DFT results

AgCuGeF6 (P-31c); r2SCAN meta-GGA (remark: has imaginary modes; may be too low, without LO-TO splitting); highest phonon frequency 609 cm-1
Zn2CaN2 (P-3m1, trigonal); r2SCAN meta-GGA; highest phonon frequency 573 cm-1; highest longitudinal phonon frequency at gamma 573 cm-1; mean phonon frequency 290 cm-1; Debye temperature of the mean phonon frequency 556 K; widest phonon gap 0 cm-1; zero point energy 53.9 meV/atom
CaMg6ZnO8 (P4/mmm); r2SCAN meta-GGA; highest phonon frequency 719 cm-1; highest longitudinal phonon frequency at gamma 712 cm-1; mean phonon frequency 355 cm-1; Debye temperature of the mean phonon frequency 681 K; widest phonon gap 17 cm-1; zero point energy 66.0 meV/atom
LiGeTaO5 (P2_1/c, monoclinic); r2SCAN meta-GGA; highest phonon frequency 972 cm-1; highest longitudinal phonon frequency at gamma 971 cm-1; mean phonon frequency 396 cm-1; Debye temperature of the mean phonon frequency 760 K; widest phonon gap 62 cm-1; zero point energy 73.7 meV/atom